r2SCAN+rVV10 run on Zr3Rh4Cd2 (I4/mmm) finished: volume = 18 Å³ per atom